Crystal; Symmetry; Functional; Result
Mg23Ca6; Fm-3m; r²SCAN; "bare conduction-electron plasma energy Ep 3.00 eV; first (lowest) plasmon energy 10.18 eV; Q_LSP (−ε′/ε″) at 633 nm 1.6; solar-weighted absorptance of an optically thick sample 19 %; light transmittance τv of a 10 nm layer 31 %; absorptive part ε2 of the interband dielectric function averaged from 800 to 2500 nm 60"
Sr2Ni3CuGe2; P3m1; r²SCAN; "bare conduction-electron plasma energy Ep 4.97 eV; smallest eigenvalue of the unscreened plasma frequency tensor 0.80 eV; first (lowest) plasmon energy 12.24 eV; Q_LSP (−ε′/ε″) at 633 nm 0.28; solar-weighted absorptance of an optically thick sample 43 %; light transmittance τv of a 10 nm layer 43 %"
Y2Pt3Cu; P63/mmc; r²SCAN; "bare conduction-electron plasma energy Ep 3.23 eV; smallest eigenvalue of the unscreened plasma frequency tensor 2.75 eV; first (lowest) plasmon energy 13.28 eV; solar-weighted absorptance of an optically thick sample 41 %; light transmittance τv of a 10 nm layer 16 %; width of the energy range where the principal components of Re ε differ in sign 0.00 eV"
IrRuMg4La2; Amm2; r²SCAN; "bare conduction-electron plasma energy Ep 2.85 eV; smallest eigenvalue of the unscreened plasma frequency tensor 2.18 eV; first (lowest) plasmon energy 11.69 eV; Q_LSP (−ε′/ε″) at 633 nm 0.01; solar-weighted absorptance of an optically thick sample 43 %; light transmittance τv of a 10 nm layer 27 %"
Zn2Th; P6/mmm; r²SCAN; "bare conduction-electron plasma energy Ep 4.70 eV; smallest eigenvalue of the unscreened plasma frequency tensor 4.38 eV; first (lowest) plasmon energy 13.59 eV; Q_LSP (−ε′/ε″) at 633 nm 0.39; solar-weighted absorptance of an optically thick sample 35 %; light transmittance τv of a 10 nm layer 18 %"
Ca2Ir4ZnP3; P-4m2; r²SCAN; "bare conduction-electron plasma energy Ep 3.31 eV; smallest eigenvalue of the unscreened plasma frequency tensor 2.79 eV; first (lowest) plasmon energy 19.52 eV; solar-weighted absorptance of an optically thick sample 46 %; light transmittance τv of a 10 nm layer 23 %; width of the energy range where the principal components of Re ε differ in sign 0.00 eV"
Ti2Pd4Au3; C2/m; r²SCAN; "bare conduction-electron plasma energy Ep 3.15 eV; smallest eigenvalue of the unscreened plasma frequency tensor 2.73 eV; solar-weighted absorptance of an optically thick sample 42 %; light transmittance τv of a 10 nm layer 16 %; width of the energy range where the principal components of Re ε differ in sign 0.00 eV; absorptive part ε2 of the interband dielectric function averaged from 800 to 2500 nm 32"
AuSr4Sb2; R-3m; r2SCAN+rVV10; "bare conduction-electron plasma energy Ep 2.32 eV; smallest eigenvalue of the unscreened plasma frequency tensor 2.24 eV; first (lowest) plasmon energy 8.76 eV; solar-weighted absorptance of an optically thick sample 66 %; light transmittance τv of a 10 nm layer 49 %; width of the energy range where the principal components of Re ε differ in sign 0.00 eV"
Ga5CoSr; P4/mmm; r²SCAN; "bare conduction-electron plasma energy Ep 4.62 eV; smallest eigenvalue of the unscreened plasma frequency tensor 3.94 eV; first (lowest) plasmon energy 14.04 eV; Q_LSP (−ε′/ε″) at 633 nm 0.14; solar-weighted absorptance of an optically thick sample 36 %; light transmittance τv of a 10 nm layer 14 %"
NiSiSb; P21/c; r²SCAN; "bare conduction-electron plasma energy Ep 1.89 eV; smallest eigenvalue of the unscreened plasma frequency tensor 1.67 eV; first (lowest) plasmon energy 18.14 eV; solar-weighted absorptance of an optically thick sample 41 %; light transmittance τv of a 10 nm layer 11 %; width of the energy range where the principal components of Re ε differ in sign 0.00 eV"
Zn2AuPt2; P4/mbm; r²SCAN; "bare conduction-electron plasma energy Ep 6.74 eV; smallest eigenvalue of the unscreened plasma frequency tensor 6.55 eV; Q_LSP (−ε′/ε″) at 633 nm 0.58; solar-weighted absorptance of an optically thick sample 31 %; light transmittance τv of a 10 nm layer 29 %; width of the energy range where the principal components of Re ε differ in sign 0.00 eV"
Sn3Rh4LaSr2; P-4m2; r²SCAN; "bare conduction-electron plasma energy Ep 2.37 eV; smallest eigenvalue of the unscreened plasma frequency tensor 0.95 eV; first (lowest) plasmon energy 12.89 eV; solar-weighted absorptance of an optically thick sample 48 %; light transmittance τv of a 10 nm layer 27 %; width of the energy range where the principal components of Re ε differ in sign 0.00 eV"